Calculated properties

Within HSE, amorphous Si65La26Ta9 oxide (remark: a learned potential made the glass) is found to have a calculated Eg including tail states of 5.346 eV. Within a learned potential, Ga–Ge–Se glass (12 at.% Ga, 5 at.% Ge and 83 at.% Se) is found to have a dens. of 4.224 g cm⁻³, an atom density of 32.803 atoms/nm³ and an average CN of 2.400. Within r2SCAN with HSE06's shift, SiN glass (atomic ratio Si:N = 51:49, 2.488 g/cc) (remark: a learned potential made the glass; this method failed a lab check: refractive index) is found to have a n(633 nm) of 2.410. Ge–S glass (28 at.% Ge and 72 at.% S) was studied in r²SCAN (remark: a learned potential made the glass), where its εs equals 5.773. Within r2SCAN+rVV10, Si-Al-O-N glass (cation ratio Si:Al = 59:41, N/(N+O) = 0.49) (remark: a learned potential made the glass) is found to have a dens. of 2.922 g cm⁻³, a Young modulus of 170.925 GPa, an average coordination number of the cations of 4.069, an average bond length of 1.757 Å and an E_form of -2.052 eV/atom. AlGeSiOx glass (Al:Ge:Si = 78:17:5) was studied in r2SCAN with HSE06's shift (remark: a learned potential made the glass), where its calculated Eg (Tauc) equals 4.852 eV and its n(633 nm) equals 1.698. Within r2SCAN+rVV10, AlLaCaOx glass (Al:La:Ca = 60:24:16) (remark: a learned potential made the glass) is found to have a cv (harmonic, 500 K) of 0.666 J/(g K) and a cv (harmonic, 600 K) of 0.693 J/(g K). Within r2SCAN+rVV10, titanium germanium oxide glass (Ti₀.₉Ge₀.₁O₂) (remark: a learned potential made the glass) is found to have a cv (harmonic, 100 K) of 0.234 J/(g K), a cv (harmonic, 150 K) of 0.381 J/(g K), a cv (harmonic, 200 K) of 0.499 J/(g K), a cv (harmonic, 250 K) of 0.590 J/(g K), a cv (harmonic, 300 K) of 0.657 J/(g K) and a cv (harmonic, 400 K) of 0.744 J/(g K). Within r2SCAN+rVV10, AlPOx glass (Al:P = 75:25) (remark: a learned potential made the glass; this method failed its lab check; its conductivities tend to be low) is found to have an AF thermal conductivity at 100 K of 0.474 W/(m K), an AF thermal conductivity at 150 K of 0.709 W/(m K), an AF thermal conductivity at 200 K of 0.887 W/(m K), an AF thermal conductivity at 250 K of 1.02 W/(m K), an AF thermal conductivity at 400 K of 1.24 W/(m K) and an AF thermal conductivity at 500 K of 1.32 W/(m K). Within r²SCAN, TaGeSiNbOx glass (Ta:Ge:Si:Nb = 55:25:14:6) (remark: a learned potential made the glass) is found to have an εs of 12.563. Within r2SCAN+rVV10, amorphous Al38B37Si25 oxide (remark: a learned potential made the glass) is found to have a mean Z*_Al of 2.75 e, a mean Z*_B of 2.19 e, a mean Z*_O of -1.63 e and a mean Z*_Si of 3.14 e. ZnHfMgOx glass (Zn:Hf:Mg = 50:25:25) was studied in r2SCAN+rVV10 (remark: a learned potential made the glass), where its mean Z*_Hf equals 4.66 e, its mean Z*_Mg equals 2.06 e, its mean Z*_O equals -2.17 e and its mean Z*_Zn equals 2.07 e. Within r2SCAN+rVV10, Hf-Lu-O-N glass (cation ratio Hf:Lu = 83:17, N/(N+O) = 0.5) (remark: a learned potential made the glass) is found to have a cv (harmonic, 500 K) of 0.281 J/(g K) and a cv (harmonic, 600 K) of 0.290 J/(g K). non-crystalline Fe–B–P (65 at.% Fe, 16 at.% B and 19 at.% P) was studied in r²SCAN (remark: a learned potential made the glass), where its cv (harmonic, 100 K) equals 0.244 J/(g K), its cv (harmonic, 150 K) equals 0.350 J/(g K), its cv (harmonic, 200 K) equals 0.416 J/(g K), its cv (harmonic, 250 K) equals 0.458 J/(g K), its cv (harmonic, 300 K) equals 0.486 J/(g K) and its cv (harmonic, 400 K) equals 0.518 J/(g K). Ge–Si–Te–Se glass (19 at.% Ge, 12 at.% Si, 35.2 at.% Te and 33.8 at.% Se) was studied in a learned potential, where its dens. equals 4.352 g cm⁻³, its atom density equals 29.522 atoms/nm³ and its average CN equals 2.646. amorphous Si73Ca16Al11 oxide was studied in r2SCAN+rVV10 (remark: a learned potential made the glass), where its mass density ρm equals 2.41 g cm⁻³.